DFT results

bare Ru(0001) surface, surface Ru atom (bonded to 9 Ru, and to Cl of the adsorbate; level with the adsorbate-free surface's top heavy atom; one of 5 alike) beside the adsorbed product of the step SiCl4 → SiCl3* + Cl*, adsorbed at a surface density of 0.99 × 10¹⁴ per cm² by RPBE ΔSCF on r2SCAN+rVV10 geometries (remark: its lab check passed, but had no case like this; the product may have lower forms) -> binding energy of the Ru 3d5/2 photoemission line (zero at the Fermi level, calibrated using one measured line) 279.74 eV, ΔBE(Ru 3d5/2) vs. the substrate peak -0.25 eV